{"formula": "ErSeI", "sg": "Pmmn", "xc": "r2SCAN+rVV10", "electron effective mass along [100] [m_e]": 0.40, "effective electron mass in the c direction [m_e]": 1.2, "electron effective mass along the b axis [m_e]": 1.4}
{"formula": "Sm2O2(CO3)", "sg": "Cmcm", "xc": "DFT (r2SCAN)", "electron effective mass along [100] [m_e]": 0.77, "electron effective mass along the b axis [m_e]": 0.82, "effective electron mass in the c direction [m_e]": 2.5}
{"formula": "PaO₅As", "sg": "C2/c", "xc": "DFT (r2SCAN)", "effective electron mass in the c direction [m_e]": 14}
{"formula": "Cs2PaNp2S6", "sg": "C2/m", "xc": "r2SCAN+rVV10", "me* at 9° from [101] [m_e]": 1.7, "electron effective mass along the b axis [m_e]": 3.2, "me* along [101̄] [m_e]": 5.6}
{"formula": "LiBH₂", "sg": "Cm", "xc": "DFT (r2SCAN)", "effective electron mass at 11° to the ab-plane normal [m_e]": 0.28, "me* (11° from [100]) [m_e]": 0.82, "electron effective mass along the b axis [m_e]": 1.1}
{"formula": "Li2HfSe3", "sg": "C2/m", "xc": "DFT (r2SCAN)", "electron effective mass along the b axis [m_e]": 0.40, "me* at 6° from [101] [m_e]": 0.46, "me* at 5° from [101̄] [m_e]": 1.5}
{"formula": "MgBaSbH", "sg": "P3m1", "xc": "r2SCAN+rVV10", "in-plane (ab) electron effective mass [m_e]": 0.31, "effective electron mass in the c direction [m_e]": 0.78}
{"formula": "La4Al6O15", "sg": "C2/c", "xc": "DFT (r2SCAN)", "effective electron mass along a* [m_e]": 0.57, "electron effective mass along the b axis [m_e]": 0.60, "effective electron mass in the c direction [m_e]": 0.74}
{"formula": "C9H13NO4", "sg": "Cc", "xc": "r2SCAN+rVV10", "electron effective mass along the b axis [m_e]": 1.9, "effective electron mass along a* [m_e]": 47}
{"formula": "Pr4CuO7", "sg": "C2/m", "xc": "DFT (r2SCAN)", "electron effective mass along the b axis [m_e]": 0.61, "me* (2° from [100]) [m_e]": 11}
{"formula": "thallium copper neptunium chloride Tl₂CuNpCl₈", "sg": "P2/m", "xc": "r2SCAN+rVV10", "electron effective mass along the b axis [m_e]": 1.0, "me* along [101] [m_e]": 1.9}
{"formula": "C₁₁H₁₂OS₂", "sg": "P1̄", "xc": "r2SCAN+rVV10", "me* (16° from [100]) [m_e]": 3.1, "effective mass of electrons (4° from the normal to the a–c plane) [m_e]": 9.6, "me* (15° from [001]) [m_e]": 15}